DFT results

crystal; symmetry; system; theory; remark; result
BaReO₃; Pm3̄m; -; r2SCAN; -; "modulus of elasticity in shear 101 GPa; Young's modulus 258 GPa"
K₂Hf₆N₃S₆; P3̄1m; -; r2SCAN; -; "modulus of elasticity in shear 50 GPa; Young's modulus 124 GPa"
K₂₄Ir₈O₃₃; Fmm2; -; r²SCANh; the magnetic order is undecided; "maximum magnetic moment on an individual atom 0.67 μB; magnetisation μ_0M 0.04 T; energetic preference for ferromagnetism over the lowest-lying alternative ordering 0.0 meV per magnetic atom"
Na₂Zn₃Sn₂S₈; P4̄; -; HSE06; -; calculated band gap 2.56 eV
YFe4P2; P42/mnm; double counting: fixed, kelvin: 600; r²SCAN+DMFT at 600 K with a fixed double counting, paramagnetic; -; "paramagnetic DMFT band gap 0.0 eV; maximum persistent local magnetic moment along one axis in the paramagnetic state (DMFT) 0.78 μB; largest DMFT instantaneous on-site magnetic moment (z component) 1.94 μB"
CdZn2Se3; Cc; -; r²SCAN+rVV10; -; net spin moment 0.00 Bohr magnetons per atom
Mo3N5; Cmcm; (012) surface; r²SCAN+rVV10; -; work function 4.80 eV
Ca₃PbSe₄; P2/c; -; r2SCAN; -; net spin moment 0.00 Bohr magnetons per atom
Rb₉Ti₂O₉; P1̄; -; r2SCAN; -; net spin moment 0.00 Bohr magnetons per atom
PdCrO₄; C2/c; (111) surface plane, on: cation; r²SCAN+U; -; "adsorption energy of H₂O at a cation site -1.60 eV; adsorption energy of NH₃ at a cation site -2.28 eV; E_ads(H₂O) − E_ads(NH₃) on a metal or metalloid ion 0.68 eV"
Mn₂Ti₃SnO₁₂; C2/m; -; r²SCAN+U; -; formation energy -2.13 eV atom⁻¹
Li16Ca8Si7O28(O2)2; I-42m; -; HSE06; -; net spin moment 0.00 Bohr magnetons per atom
LiBeAl₃Si₃₃C₃₆; Cm; -; r2SCAN; -; cell volume per atom 10.3 Å3/atom
Ba₄Nb₆O₁₃; I4/mmm; (001) surface plane; r2SCAN; -; work function 1.90 eV
Rh₃BO₆; Pnma; -; r2SCAN; -; "modulus of elasticity in shear 107 GPa; Young's modulus 279 GPa"
monazite lanthanum(III) phosphate; -; -; HSE06; -; net spin moment 0.00 Bohr magnetons per atom